Calculated properties

| formula | space group | functional | remark | formation energy [eV/atom] | experiment |
|---|---|---|---|---|---|
| Y3Co2Ge2 | Pbcm | PBE | - | -0.6 | - |
| NbPbC2 (niobium lead carbide) | P-3m1 | PBE | doubtful: it includes the strain energy of another functional's geometry | 0.7 | - |
| P2Se5 | Fdd2 | PBEsol | - | 0.1 | - |
| In4TeSeS2 | P3m1 | PBE+D3(BJ) | - | -0.5 | - |
| WZ aluminum arsenide | - | LDA | - | -0.5 | AlAs (F-43m): formation enthalpy -27.8 kcal/mol (298 K) |
| intermetallic Ta3Al5 | Pmmm | PBEsol | - | -0.2 | - |
| intermetallic Au3AgIn | P3m1 | LDA | - | 0.0 | - |
| Ga5P2As2Sb | R3m | LAK | doubtful: it includes the strain energy of another functional's geometry | -0.4 | - |
| WSTe | P-3m1 | PBE+D3(BJ) | - | -0.4 | - |
| CsKNO8Cl | I-4m2 | LDA | - | -0.7 | - |
| Pb2BiPS6 | C2/m | PBE | - | -0.1 | - |
| intermetallic BiCuCoSn | P3m1 | PBEsol | - | 0.0 | - |